DFT results

ZrNiSi3 (space group Cmmm), at 12 GPa | r²SCAN | DOS within ~0.2 eV of E_F 0.192 states/eV per atom
WIr2 (space group C2/m, #12) | r²SCAN+rVV10 | DOS within ~0.2 eV of E_F 0.794 states/eV per atom
TiRuNi2Ge2 (space group P4mm, #99) | HSE | DOS within ~0.2 eV of E_F 0.495 states/eV per atom | elastic constant C11 203.1 GPa | elastic constant C12 213.0 GPa | elastic constant C13 153.3 GPa | elastic constant C33 275.4 GPa | elastic constant C44 -124.7 GPa
MnFe3PtNi (space group Pmm2, #25), 2.5 GPa | r²SCAN | DOS within ~0.2 eV of E_F 0.442 states/eV per atom | spin polarization near E_F -36.48 % | maximum local spin moment 3.595 μB
Co3Ni (space group R-3m) | r²SCAN | DOS within ~0.2 eV of E_F 0.855 states/eV per atom | mean magnitude of the group velocity on the Fermi surface 3.607 10⁵ m/s | spin polarization near E_F -70.60 % | maximum local spin moment 1.854 μB
BaAg2ZnSn (space group Imm2, #44) | HSE | DOS within ~0.2 eV of E_F 0.296 states/eV per atom
IrCuAl2 (space group Cmme, #67) | DFT-LDA | DOS within ~0.2 eV of E_F 0.084 states/eV per atom
CuRhAl4 (space group Cmmm) | mBEEF | DOS within ~0.2 eV of E_F 0.116 states/eV per atom
CuPtNi2Al2 (space group Amm2, #38), uniaxially strained by +0.8% along [001] | r²SCAN | DOS within ~0.2 eV of E_F 0.412 states/eV per atom | energy relative to the unstrained structure 0.378 meV atom⁻¹ | stress along the uniaxial loading direction (positive for tension) 1.087 GPa
NbCu7 (space group Fm-3m, #225) | r²SCAN | DOS within ~0.2 eV of E_F 0.450 states/eV per atom | spin polarization near E_F 36.71 % | maximum local spin moment 1.036 μB
Mg3Sn5 (space group Pmmm, #47) | MS-PBEl (remark: doubtful) | DOS within ~0.2 eV of E_F 0.458 states/eV per atom
HoIr3Cu2 (space group P6/mmm, #191), fixed HoCo3Cu2 cell | BLYP+U | DOS within ~0.2 eV of E_F 0.785 states/eV per atom | spin polarization near E_F 0.74 % | maximum local spin moment 3.918 μB
Mo2IrPt5 (space group Amm2, #38), +2% equibiaxial strain in (001) | DFT-LDA | DOS within ~0.2 eV of E_F 0.780 states/eV per atom
Ga4AsTe3 (space group Cmmm, #65) | GGA-PBEsol | DOS within ~0.2 eV of E_F 0.299 states/eV per atom
Hg2CdTe3 (space group I4/mmm, #139), fixed Hg2ZnTe3 cell | GGA-PBEsol | DOS within ~0.2 eV of E_F 0.471 states/eV per atom
TiSiP (space group P4/nmm), +1.5% uniaxial strain along [110], other dimensions held | r²SCAN | DOS within ~0.2 eV of E_F 0.339 states/eV per atom | energy relative to the unstrained structure 3.261 meV atom⁻¹ | stress along the uniaxial loading direction (positive for tension) 4.782 GPa
Nb3MoCo2Cu2 (space group P4mm, #99) | PBEsol+SOC | DOS within ~0.2 eV of E_F 1.031 states/eV per atom
In5SbAs4 (space group I4/mmm, #139), 2 GPa | HSE | DOS within ~0.2 eV of E_F 0.431 states/eV per atom
Sc2SbBi (space group R-3m) | SOGGA | DOS within ~0.2 eV of E_F 0.202 states/eV per atom | mean magnitude of the group velocity on the Fermi surface 6.773 10⁵ m/s
Cs2MoI6 (space group P-3m1, #164), fixed Cs2UI6 cell | SOGGA11 | DOS within ~0.2 eV of E_F 0.701 states/eV per atom | spin polarization near E_F 100 % | maximum local spin moment 1.575 μB
Ba2VO4 (space group I4/mmm, #139) | optB86b-vdW | DOS within ~0.2 eV of E_F 0.400 states/eV per atom | spin polarization near E_F 82.66 % | maximum local spin moment 0.710 μB
MoOBr2 (space group C2/m) | GAM | DOS within ~0.2 eV of E_F 0.416 states/eV per atom
TaAg5 (space group P-62m, #189) | r²SCAN | DOS within ~0.2 eV of E_F 0.389 states/eV per atom
Pt2SSeTe2 (space group R3m) | LDA (VWN) | DOS within ~0.2 eV of E_F 0.542 states/eV per atom